Computed values

Task: estimate the r2SCAN+rVV10 result for the reaction [C6H6N]* + ZrCl4 → Cl* + [C6H6N]ZrCl3 at a full inhibitor layer of aniline (bound by aniline → C6H6N* + ½ H2; 4.5 per nm²) on bare TiN(100) (1.78 nm² cell) (remark: not checked against measurements; from a constrained structure, not a true saddle; the constraint may raise the top).
Answer: ETS relative to the separated reactants 0.94 eV and ΔE‡ (from the adsorbed state) 1.35 eV

Q: What does optB88-vdW//r2SCAN+rVV10 give for the reaction [C6H6N]* + HfCpCl3 → Cl* + [C6H6N]Hf(C5H5)Cl2* (HfCpCl3 = trichloro(cyclopentadienyl)hafnium) at a full inhibitor layer of aniline (bound by aniline → C6H6N* + ½ H2; 2.7 per nm²) on clean W(110) surface (in-plane cell area 1.48 nm²) (remark: not checked against measurements; an unconfirmed saddle)?
A: The ETS relative to the separated reactants is -0.41 eV and the ΔE‡ (from the adsorbed state) is 0.45 eV.

Task: estimate the r2SCAN+rVV10 result for the reaction [C4H11O3Si]H* + Hf(NMe2)4 → [C4H11O3Si]Hf(NMe2)3* + HNMe2 (Hf(NMe2)4 = tetrakis(dimethylamido)hafnium) at a full inhibitor layer of butyltrihydroxysilane (bound by Si(nBu)(OH)3 → SiC4H11O3* + ½ H2; 5.4 per nm²) on clean Cu(111) surface (in-plane cell area 1.48 nm²) (remark: not checked against measurements; from a constrained structure, not a true saddle; the reference layer relaxed to a lower form).
Answer: ETS relative to the separated reactants 4.10 eV and ΔE‡ (from the adsorbed state) 4.65 eV

Task: estimate the r2SCAN+rVV10 result for the reaction [C6H5N]H* + Hf(NMe2)4 → [C6H5N]Hf(NMe2)3* + HNMe2 (Hf(NMe2)4 = tetrakis(dimethylamido)hafnium) at a full inhibitor layer of aniline (bound by aniline → C6H6N* + H*; 1.7 per nm²) on bare amorphous HfO₂ surface (in-plane cell area 1.19 nm²) (remark: not checked against measurements; one patch of a glass that a learned potential made).
Answer: ETS relative to the separated reactants 0.23 eV, ΔE‡ (from the adsorbed state) 2.03 eV, energy change of reaction from isolated reactants to adsorbed products -0.64 eV and reaction energy including product desorption, relative to the separated reactants -0.34 eV

Q: What does r2SCAN+rVV10 give for the reaction Ru(EtCp)2 → C14H17Ru* + H* (by C-H scission; Ru(EtCp)2 = bis(ethylcyclopentadienyl)ruthenium) at a full inhibitor layer of butyl(dimethylamino)dimethylsilane (bound by SiMe2(nBu)(NMe2) → SiC8H20N* + ½ H2; 1.9 per nm²) on clean Ru(0001) surface (in-plane cell area 1.57 nm²) (remark: not checked against measurements; an unconfirmed saddle; the inhibitors move aside, over an unknown barrier)?
A: The ETS relative to the separated reactants is 0.23 eV, the ΔE‡ (from the adsorbed state) is 1.02 eV and the ΔETS = ETS(with inhibitor) − ETS(without inhibitor), best site on each surface is 2.52 eV.